Crystal; Space group; Case; Theory; Calculated band gap Eg [eV]
SrY₄Rh₅; P4/mmm, No. 123; (110) slab, d_slab = 9.6 Å; HSE06; 0.00
Rh₄NiZn; -; (100) film, thickness: approx. 13 Å, indexing: ordered cell, substitution: Fe for outermost Ni; r2SCAN; 0.00